First-principles data

When Se2Ti (R-3m) is calculated with r2SCAN+rVV10, the density of states at the Fermi level is 0.18 per eV per atom.

We ran r2SCAN on Al3AuLa2 (P6_3/mmc) and found that its density of states at the Fermi level is 0.42 per eV per atom.

When Ga16Ni7Ti6 (Fm-3m) is calculated with r2SCAN, the density of states at the Fermi level is 0.30 per eV per atom.

We ran r2SCAN on BaGe3Ir (I4mm) and found that its density of states at the Fermi level is 0.34 per eV per atom.

We ran r2SCAN on Au5Pd6Zn (Cmmm) and found that its density of states at the Fermi level is 0.30 per eV per atom.

We ran r2SCAN on Al3AuCo2Zr3 (P-62m) and found that its density of states at the Fermi level is 0.21 per eV per atom.

We ran r2SCAN on CuGa5LaNi (Imm2) and found that its density of states at the Fermi level is 0.38 per eV per atom.

We ran r2SCAN+rVV10 on BaPtP (P21/c) and found that its density of states at the Fermi level is 0.037 per eV per atom.

When Ra2YCr3O8 (P4/mmm) is calculated with r2SCAN+U, the density of states at the Fermi level is 0.12 per eV per atom.

When CrFe3P4 (Pm) is calculated with r2SCAN, the density of states at the Fermi level is 0.38 per eV per atom.

When As3Ir4La2Sc (P-4m2) is calculated with r2SCAN, the density of states at the Fermi level is 0.45 per eV per atom.

We ran r2SCAN on NSSe2Y4 (P2/m) and found that its density of states at the Fermi level is 0.35 per eV per atom.